single Ti atom adsorbed on Ni(111) at a biaxial strain of −1.5% | RPBE | distance to the nearest Ni atom (at its lowest site) 2.22 Å | height above the clean surface's outermost atom (at its lowest site) 1.65 Å | Bader charge (at its lowest site) 1.06 e | magnitude of its Hirshfeld spin moment (at its lowest site) 0.40 μB | energy in the hcp hollow less that in the fcc hollow -0.074 eV